First-principles data

r²SCAN predicts that an interfacial N dangling bond backed by three Ga, with F added, in Al2O3/GaN(0001) (1.3 Å into the GaN from interface 2, the N face, (000-1), of GaN against Al2O3) (remark: one site in one model; the site was built around H, so may be tight; a lower structure may be missing; the passivant doesn't stay bonded at the defect; the defect moves or rebonds away from this site; its depth differs with its charge; not checked against measurements) has a F trapping energy relative to the F interstitial 5.1 Å into GaN (positive = bound), EF = EC of GaN of 1.61 eV.